First-principles data

r2SCAN predicts that V on Nb's site in Nb4N3 [I4/mmm] (the lowest of the inequivalent sites) (remark: not checked against measurements) has a solution energy (against bulk V and bulk Nb) of 0.13 eV.
rev-vdW-DF2 predicts that S at a subsurface interstitial site of Ti(0001) (1.9 S atoms/nm², most stable site 2.15 to 4.3 Å deep) (remark: magnetic, but relaxed without spin) has a vibrational frequency of S in the fixed host (lowest of three modes) of 350 cm⁻¹, a vibrational frequency of S in the fixed host (middle of three modes) of 353 cm⁻¹ and a vibrational frequency of S in the fixed host (highest of three modes) of 405 cm⁻¹.
r²SCAN+rVV10 gives one Cd atom on free-standing pristine monolayer 1T-PtS2 (remark: this method missed its lab check; may not be converged; the highest hop lies on one face, not in the crossing) an energy relative to the free atom (at the transition state for passing through) of 2.64 eV and an energy relative to bulk Cd (at the transition state for passing through) of 3.97 eV.
r2SCAN gives substitutional Cu on the Al site at the Al₃Sc(111)/Ru(0001) coincidence interface (one solute atom per 0.87 nm², matched at 3:13 surface cells, rotated by 16.1°, Ru strained by 2.7% and 2.7%) (remark: not checked against measurements; an idealized interface, with no sites tried inside the Ru; the conductor would break within itself first) a free-surface segregation energy from a substitutional site in bulk Al3Sc (negative if bound) (solute on the Al3Sc fracture surface) of 0.48 eV.